DFT results

ωB97M(2)//PBE0-D3(BJ) predicts that the gas-phase reaction MoO2F2 → MoOF2 + O (remark: not checked against measurements) has a heat of reaction, ΔH, at 298 K of 633.6 kJ mol⁻¹. PBE0-D3(BJ)//ωB97X-D3(BJ) gives the gas-phase ligand exchange Rh(acac)(cod) + Al(CH3)3 → Rh(CH3)(cod) + Al(acac)(CH3)2 (acac: acetylacetonate, cod: 1,5-cyclooctadiene) (remark: not checked against measurements) a reaction enthalpy ΔH_r (298 K) of -56.6 kJ mol⁻¹. ωB97M-V//ωB97X-D3(BJ) gives the gas-phase reaction MoCl5 + SiF(OH)(OSiH3)2 → Mo(OSiF(OSiH3)2)Cl4 + HCl (second reactant: a molecular model of a silanol beside a fluoride; surface modeled: silica) (remark: not checked against measurements) a reaction enthalpy ΔH_r (298 K) of -46.4 kJ mol⁻¹, a free enthalpy of reaction Δ_rG at 100 °C and 1 bar of -20.1 kJ mol⁻¹, a free enthalpy of reaction Δ_rG at 200 °C and 1 bar of -13.3 kJ mol⁻¹, a free enthalpy of reaction Δ_rG at 300 °C and 1 bar of -6.6 kJ mol⁻¹ and a free enthalpy of reaction Δ_rG at 400 °C and 1 bar of 0.0 kJ mol⁻¹. CCSD(T)//PBE0-D3(BJ) predicts that the gas-phase reaction Pd(acac)2 + HF → PdF(acac) + Hacac (acac: acetylacetonato) (remark: not checked against measurements) has a ΔrH(298 K) of 175.9 kJ mol⁻¹. r2SCAN+rVV10//PBE0-D3(BJ) predicts that the gas-phase reaction AlH2I → AlH + HI (remark: the same calculation in ωB97M-V missed its lab check) has a heat of reaction, ΔH, at 298 K of 284.7 kJ mol⁻¹. optB88-vdW//PBE0-D3(BJ) gives the gas-phase reaction BH2OC(CF3)(CHC(CF3)(O)) → BHOC(CF3)(CHC(CF3)(O)) + H (remark: not checked against measurements) a heat of reaction, ΔH, at 298 K of 194.1 kJ mol⁻¹. ωB97M-V//PBE0-D3(BJ) gives the gas-phase reaction Ca(OiPr)2 → CaH(OiPr) + Me2CO (remark: not checked against measurements) a ΔrH(298 K) of 204.0 kJ mol⁻¹, a ΔG (298 K, 1 bar) of 151 kJ mol⁻¹, a ΔG (500 K, 1 bar) of 113 kJ mol⁻¹ and a ΔG (700 K, 1 bar) of 75 kJ mol⁻¹. PW6B95-D3(BJ)//ωB97X-D3(BJ) gives gas-phase protolytic ligand exchange between NbCl5 and (CH3)2NNH2 forming Nb(CH3N(CH3)NH)Cl4 and HCl (remark: the same calculation in ωB97M-V missed its lab check on transition metals' reaction enthalpies) a reaction enthalpy ΔH_r (298 K) of -35.0 kJ mol⁻¹. ωB97M(2)//PBE0-D3(BJ) predicts that the gas-phase reaction CH3CHCHC(CH3)O → CH3C(O)CHCHCH2 + H (remark: not checked against measurements) has a heat of reaction, ΔH, at 298 K of 357.6 kJ mol⁻¹. ωB97M(2)//PBE0-D3(BJ) gives the gas-phase reaction La(OMe)3 + H2O → La(OH)(OMe)2 + MeOH (remark: not checked against measurements) a ΔrH(298 K) of 5.7 kJ mol⁻¹. CCSD(T)//PBE0-D3(BJ) predicts that the gas-phase reaction TeH(NEt2) → TeH(NHEt) + C2H4 (remark: not checked against measurements) has a ΔrH(298 K) of 75.1 kJ mol⁻¹. r2SCAN+rVV10//PBE0-D3(BJ) gives the gas-phase reaction Al(CH2CHCH2)(CH3)2 → Al(CH3) + CH3CH2CHCH2 (remark: not checked against measurements) a heat of reaction, ΔH, at 298 K of 194.0 kJ mol⁻¹. r2SCAN-D4//ωB97X-D3(BJ) gives the gas-phase reaction between VOCl3 and atomic H yielding VOCl2 and HCl by abstraction (remark: the same calculation in ωB97M-V missed its lab check on transition metals' reaction enthalpies) a reaction enthalpy ΔH_r (298 K) of -73.5 kJ mol⁻¹. CCSD(T)//PBE0-D3(BJ) predicts that the gas-phase reaction SnH3(hmds) → SnH2 + SiMe3(NHSiMe3) (hmds: bis(trimethylsilyl)amido) (remark: not checked against measurements) has a ΔrH(298 K) of 82.6 kJ mol⁻¹. CCSD(T)//PBE0-D3(BJ) predicts that the gas-phase reaction Zr(NMe2)4 → ZrH(NMe2)3 + MeN=CH2 (remark: not checked against measurements) has a ΔrH(298 K) of 184.8 kJ mol⁻¹. PBE0-D3(BJ) gives the gas-phase reaction OCHCHCO → OCCHCO + H (remark: not checked against measurements) a heat of reaction, ΔH, at 298 K of 357.8 kJ mol⁻¹ and a reaction entropy change, ΔS_r, at 298 K and 1 bar of 121 J/(mol K).